Simulation summary

r2SCAN+U predicts that Mn2RuO6 (P42/mnm) has a largest atomic moment of 2.79 μB, a magnetisation of 0.53 T and a size of the spin polarisation at Fermi level of 100 %.
vdW-DF3-opt2 gives rhombohedral Bi₈Te₃ (No. 166) a net moment of 0.00 μB/atom.